DFT-r2SCAN predicts that Mg4Zn4S3O2SeTe2 [Pmm2] has a mean nearest-neighbor distance dNN(Mg) of 2.267 Å.
DFT-r2SCAN gives Ca2MgNi2O6 [Amm2] a mean nearest-neighbor distance dNN(Mg) of 2.110 Å.